Computed values

crystal, symmetry, theory, remark, result
trigonal SnPb3Ge4, P3m1, r2SCAN meta-GGA, without LO-TO splitting, highest optical phonon frequency at Γ 245 1/cm
orthorhombic MgCd2ZnS4, Pmm2, GGA-PBEsol, -, static dielectric constant κ 8.7